rhombohedral Mo1 N3 Ta1 W1 [R3], niobium on the molybdenum site (NbMo), substituted fraction x = 1/4
functional: DFT-PBEsol
unit-cell edge length a: 4.996 Å
lattice parameter c: 8.556 Å
average distance from the dopant site to its 6 nearest neighbors: 2.193 Å
lattice volume change on a per-atom basis: 0.529 %

rock-salt PbTe [Fm-3m], Sb substituting for Te, 1 in 16
functional: DFT (r2SCAN)
unit-cell edge length a: 6.516 Å
average distance from the dopant site to its 6 nearest neighbors: 3.178 Å
lattice volume change on a per-atom basis: -0.960 %